DFT results

Crystal & Space group & Case & Method & Specific surface energy [J/m2] \\
\hline
Nb$_{3}$N$_{2}$ & R$\bar{3}$c & (20$\bar{2}$5) face & DFT-r2SCAN & 2.66 \\
Mg$_{2}$InSbN$_{4}$ & Pmn2$_{1}$ & (010) face & r2SCAN+rVV10 & 1.37 \\
potassium calcium bromide & Pnma & (010) face & r2SCAN+rVV10 & 0.31 \\
Hg$_{2}$Cd$_{2}$ZnTe$_{5}$ & C2 & (22$\bar{3}$) face & r2SCAN+rVV10 & 0.34 \\